Simulation summary

| Compound | Symmetry | Functional | Result |
|---|---|---|---|
| K1 S1 Se1 Tl1 | Ima2, no. 46 | DFT (r2SCAN) | density 5.244 g/cc; mean nearest-neighbour distance 2.818 Å; lattice parameter along the a axis 7.026 Å; lattice parameter b 8.000 Å; cell parameter along the c axis 7.988 Å; average distance from Se to its 2 nearest neighbors 2.687 Å |
| Sr4SbCl5 | Immm | DFT (r2SCAN) | V/N 32.7 Å³ per atom |